Calculated properties

We ran HISS on a (10-11) slab of As2 Na2 Th1 [P-3m1] (6.9 Å film) and found that its calculated band gap is 0.88 eV.
Experimentally, C (diamond, Fd-3m) has a band gap of 5.5 eV (300 K). We ran DFT-r2SCAN on AA-stacked graphite (C) and found that its calculated band gap is 0.00 eV.
We ran DFT-HSE06 on a (110) slab of Au4 Nb1 [I4/m] (9.0 Å film) and found that its calculated band gap is 0.00 eV.
When In1 Se3 Y1 [Cm] is calculated with r2SCAN+D3(BJ), the calculated band gap is 1.03 eV.
We ran r2SCAN+rVV10+SOC on a freestanding sheet of Mo1 Se4 Ta1 [Pmma] (2 layers) and found that its calculated band gap is 0.00 eV.
We ran HSEsol on Cu1 Ga5 Ti4 [P4/m] and found that its calculated band gap is 0.00 eV.
We ran DFT-HSE06 on a slab cut parallel to the (010) plane of Rh3 Sc1 Y2 (about 14 Å thick ({110} on the underlying cubic axes), with Pt for the outermost Rh) and found that its calculated band gap is 0.00 eV.
We ran DFT-HSE06 on the (010) surface of Sc3Si [Pnma] (12.6 Å film) and found that its calculated band gap is 0.00 eV.
We ran DFT-r2SCAN on a (10-10) slab of Ni1 P1 Rh1 [P-62m] (5.1 Å film) and found that its calculated band gap is 0.00 eV.
We ran DFT-r2SCAN on a (100) slab of Si2 Ta1 Zr2 [P4/mbm] (17.1 Å film) and found that its calculated band gap is 0.00 eV.
We ran DFT-r2SCAN on a (100) slab of Ag1 I4 Li2 Na1 [I-42m] (16.5 Å film) and found that its calculated band gap is 3.10 eV.
When Ga5 Ti4 V1 [P4/mmm] is calculated with PBEsol+DMFT, the calculated band gap is 0.00 eV.
When the (11-20) surface of WAlN2 [P3m1] (6.0 Å film) is calculated with MS-PBEl (remark: doubtful: the gap is so narrow that the bands may be crossed or inverted), the calculated band gap is 0.10 eV.
When the (010) surface of MgCdZn2Se4 [Cm] (10.3 Å film) is calculated with HISS, the calculated band gap is 3.15 eV.
When Cs2 F6 K1 Rh1 [Fm-3m] is calculated with DFT-PBEsol, the calculated band gap is 2.10 eV.
We ran HISS on a (100) slab of Ca1 Ge1 Sr1 [P4/nmm] (22.0 Å film) and found that its calculated band gap is 0.64 eV.
We ran DFT-HSE06 on a (110) slab of Al1 Ir2 Zn1 [Fm-3m] (8.5 Å film) and found that its calculated band gap is 0.00 eV.
We ran BLYP on LiLa2O3H [Immm] and found that its calculated band gap is 2.15 eV.
When Ag1 Pt2 Sc4 [R-3m] is calculated with TM, the calculated band gap is 0.00 eV.
When Bi1 O8 Sb1 Y2 [Cmmm] is calculated with DFT (LDA), the calculated band gap is 0.27 eV.
When a (11-20) slab of Hg2 Se1 Te3 Zn2 [P3m1] (4.4 Å film) is calculated with DFT-PBEsol, the calculated band gap is 1.95 eV.
We ran DFT-HSE06 on Pd5CuIn4 [P4/mmm] and found that its calculated band gap is 0.00 eV.
When a (001) slab of Ag2 Cl1 F2 [Fddd] (4.7 Å film) is calculated with r2SCAN+D3(BJ)-ATM, the calculated band gap is 0.00 eV.
We ran DFT-HSE06 on the (10-11) surface of Pd2AuSn4 [R-3m] (3.7 Å film) and found that its calculated band gap is 0.00 eV.